With TASK, we obtain for an In dangling bond (backed by two P and one O) with Si in place of the In near the interface of Al2O3 on In-terminated InP(001) (interface 2: InP(001)/Al2O3, lower InP face, cation termination, 0.3 Å into InP) (remark: one site in one model; shallow levels aren't counted; the defect moves or rebonds away from this site) a stable charge with the Fermi level at the VBM of InP of 2 e and a stable charge with the Fermi level at the CBM of InP of 1 e.